First-principles data

diamond cubic Si (space group Fd-3m, No. 227), substitutional Cd, charge +1, spin 3/2, about Td symmetry, nucleus: Si with 3 Si at 2.33 Å and 1 Cd at 2.58 Å, 2.58 Å from the atom with the most spin, mean of 4 alike | DD-PBE0 on HSE06 geometries (remark: the isotropic part lacks core polarization) | ²⁹Si a_iso -14.3 MHz | silicon-29 dipolar hyperfine coupling constant (A∥ − A_iso)/2 -10.4 MHz